Computed values

Compound  System  Method  Remark  Calculated Ē(lowest majority-spin Mn d gap level) − E_VBM [eV]  Calculated bottom of the lowest majority-spin Mn d level in the gap (above the valence band edge) [eV]  Calculated top of the lowest majority-spin Mn d level in the gap above the valence band edge [eV]  Filling of the lowest spin-majority Mn d state in the bandgap [%]  Share on Mn of the lowest majority-spin Mn d level in the gap [%]
4H-SiC (space group P6₃mc) with 1.56% of the Si atoms replaced by Mn (7.6×10²⁰ cm⁻³)  periodic supercell, dopant charge state q = 0, k site next to 4 C, undoped r2SCAN cell parameters, site point group 3m, SOC not included  LAK on r2SCAN geometries  not checked against measurements; another form is close in energy, and other methods may prefer it  1.33  1.17  1.47  51  47